First-principles data

1. an O dangling bond (backed by one Si) near the interface of amorphous SiO2 on monolayer MoS2, 0.8 Å into the amorphous SiO2 from interface 2: r2SCAN+rVV10 (remark: one site in one model; shallow levels aren't counted; includes a wider rearrangement of the stack) q_stable at E_F = E_V(monolayer MoS2) 1 e, most stable charge state for E_F at the CBM of single-layer MoS2 -1 e